Cl/Si(001)-(2×1), band of the Ge-Cl stretch of Cl bonded to Ge (one mode per cell) at the reacting site before the step H(g) + Cl* → HCl(g) (at a surface Ge atom next to Ge), 2.4 nm² supercell by r²SCAN+rVV10 (remark: not checked against measurements; this method's intensities are noisy on Si and Ge, and weak ones by twofold or more) -> infrared intensity per cell for polarization perpendicular to the surface 8.8 km/mol